First-principles data

Q: What does r2SCAN+rVV10 with HSE06 band edges give for a missing Ge atom (VGe) in BaGe2As2 (P4_2mc, #105) (site 4e at 0.16 0.5 0.61, in the growth that favours it most)?
A: The energy of formation for net charge +2 with the electron chemical potential at the VBM is 1.65 eV, the energy of formation for net charge +1 with the electron chemical potential at the VBM is 1.48 eV, the energy of formation for net charge 0 with the electron chemical potential at the VBM is 1.32 eV, the energy of formation for net charge -2 with the electron chemical potential at the VBM is 2.90 eV and the energy of formation for net charge -4 with the electron chemical potential at the VBM is 4.23 eV.

Task: estimate the r2SCAN meta-GGA result for a (100)-oriented surface of CaWB3 (P2_1/m, #11) (top layer Ca, then W).
Answer: vacuum work function 2.64 eV

Q: What does HSE06 hybrid DFT give for a (110)-oriented surface of zircon-type hafnium(IV) silicate (top layer 2 O, then HfSi, from the bulk band edges)?
A: The valence band maximum below the vacuum level is 9.43 eV.

Task: estimate the r2SCAN meta-GGA result for silicon dissolved at low concentration in Sc3CoGa5 (P-62m, #189) (remark: it replaces Ga).
Answer: solution energy at the solubility limit -0.02 eV and solute-induced volume change -2.3 Å³ per solute atom